Compound & Space group & experiment & Theory & Result \\
\hline
BaCuGa & P213 & - & rev-vdW-DF2 & density 5.85 g/cm³; energy above competing phases -38 meV/atom; states at Fermi level 0.25 per eV per atom \\
zinc-blende beryllium selenide & F-43m, no. 216 & density 4.315 g/cm³ (sphalerite), cohesive energy 725 kJ/mol (heats of formation) & r2SCAN & density 4.25 g/cm³; energy above competing phases -939 meV/atom; cohesive energy 4.10 eV/atom \\
2H-gallium(II) sulfide & - & density 3.86 g/cm³ (298 K) & r2SCAN+D4 & density 3.91 g/cm³; energy above competing phases -92 meV/atom \\
ordered BeGe0.5Si0.5N2 & I-4, no. 82 & - & r2SCAN+rVV10 & density 4.16 g/cm³; energy above competing phases 6 meV/atom; cohesive energy 5.62 eV/atom \\
Zn5OSe4 & I-4m2, no. 119 & - & r2SCAN & density 5.47 g/cm³; energy above competing phases 91 meV/atom; cohesive energy 2.95 eV/atom \\
CrMnB3 & Cmcm & - & r2SCAN & density 5.75 g/cm³; energy above competing phases 79 meV/atom; cohesive energy 5.38 eV/atom; states at Fermi level 0.45 per eV per atom \\
SbTeI (antimony telluroiodide) & C2/m, no. 12 & SbTeI (orthorhombic): density 5.96 g/cm³ (X-ray density) & rev-vdW-DF2 & density 5.87 g/cm³; energy above competing phases 10 meV/atom \\
cinnabar-type mercury selenide & - & HgSe (F-43m): cohesive energy 344 kJ/mol (heats of formation); HgSe (cubic, F-43m): density 8.21 g/cm³ (298 K) & r2SCAN+rVV10 & density 8.89 g/cm³; energy above competing phases -157 meV/atom; cohesive energy 1.98 eV/atom \\